Simulation summary

Si₄Ti₅ (P4₁2₁2, #92), germanium at the silicon position (Ge_Si) (site 2 of 2), 1 out of 16
functional: r2SCAN+D3(BJ)-ATM
DOS within ~0.4 eV of EF: 0.588 states/eV per atom

BeSe₂Zn (110) (Pmn2₁, #31), 10.2 Å slab
functional: DFT-LDA
remark: doubtful: it includes the strain energy of another functional's geometry
specific surface energy: 1.03 J/m2

CaGe₂LaPd₄ (P-6m2, #187), tin at the germanium position (Sn_Ge), 1 out of 8
functional: GGA-PBEsol
DOS within ~0.4 eV of EF: 0.573 states/eV per atom

HfIr5Al4 (P4/mmm)
functional: r²SCAN
formation energy from the elements: -1.06 eV per atom

Tl2ZnSnS4 (C2)
functional: DD-RSH-CAM
calculated VBM–CBM gap: 2.96 eV

CaGa2SiN4 (I-42m), (100) surface, 9.8 Å film
functional: HSE
mean nearest-neighbour distance: 1.864 Å
slab thickness d between the centres of the outermost atoms: 9.151 Å
shortest interatomic distance: 1.716 Å

Ba₂NiO₆U (Fm-3m, #225), chlorine at the oxygen position (Cl_O), 1 out of 18
functional: PBEsol+U
net spin magnetization integrated over the cell: 7 μB
highest spin magnetic moment among all atomic sites: 1.453 μB

AlGa₂P₃ (Cm, #8), neutral aluminum-site vacancy (V_Al) (site 1 of 2), supercell size: 36 atoms
functional: HSE
remark: doubtful: the moment doesn't fit the electron count, so bands are partly filled on this k-mesh
calculated largest energy gap near the Fermi level: 1.358 eV
calculated occupied-unoccupied gap: 0.000 eV
net spin magnetization integrated over the cell: 1.5 μB
highest spin magnetic moment among all atomic sites: 0.394 μB

Cu₂Mg₃Rh (P-3m1, #164), neutral oxygen in an interstitial position (Oᵢ), supercell size: 36 atoms
functional: r²SCAN
largest displacement of a host atom: 0.395 Å

Ag6Sn5 (C2/c), neutral Ag interstitial, 44-atom cell, Sn-rich
functional: r2SCAN+D3(BJ)-ATM
remark: doubtful: it includes the strain energy of another functional's geometry
defect formation energy: -0.27 eV

Sn2SiGeO8 (I-4m2)
functional: HSE
elastic constant C44: 73.80 GPa
VRH Poisson's ratio: 0.324
speed of sound (longitudinal, polycrystalline): 7.550 km/s
transverse wave speed cT in a polycrystalline solid: 3.851 km/s
ΘD (elastic): 578.6 K

Pt3In (C2/m)
functional: SCAN+rVV10
DOS within ~0.4 eV of EF: 0.633 states/eV per atom

Ge₇Ti₁₀ (P-31m, #162), manganese at the titanium position (Mn_Ti) (site 2 of 3), 1 out of 20
functional: MACE-MPA-0 (machine-learned potential)
energy of substitution: 1.28 eV

SSb₄Se₃Te₂ (Cm, #8), neutral antisite sulfur on the antimony sublattice (S_Sb) (site 2 of 4), supercell size: 30 atoms
functional: r2SCAN+D3(BJ)
average outward displacement of the defect's nearest neighbors: 0.064 Å
largest displacement of a host atom: 0.214 Å

CuH₂Rb (Fd-3m, #227)
functional: GGA-PBEsol
static dielectric constant: 10.8

HfO₄Ti₃Zr₄ (P3m1, #156)
functional: MACE-MPA-0 (machine-learned potential)
cell volume per atom: 14.6 Å³ per atom